DFT results

bare Mo(110) vs. monoclinic ZrO2(-111) hydroxylated to 4.5 nm⁻² bridging OH, initial uptake of MoCl5 after the inhibitor 3-hexyne (100 Pa; a full layer wherever it stays), at 10 Pa precursor
functional: transition-state theory on r2SCAN+rVV10 (no better than guessing on published processes)
remark: this method missed its lab check on sticking probabilities; first steps on ideal surfaces, not a film's selectivity; the limits are for a further step that takes 1 s or no time; this approach missed its lab check on selectivity; uptake on Mo(110) is rough; uptake on ZrO2 is rough
lower limit of log10 of the uptake-rate ratio Mo(110)/ZrO2 at 400 °C: -2.4
lower limit of log10 of the uptake-rate ratio Mo(110)/ZrO2 at 550 °C: -5.2
upper end of the range of log10(rate on Mo(110) / rate on ZrO2) for uptake at 400 °C: 0.0
upper end of the range of log10(rate on Mo(110) / rate on ZrO2) for uptake at 550 °C: 0.0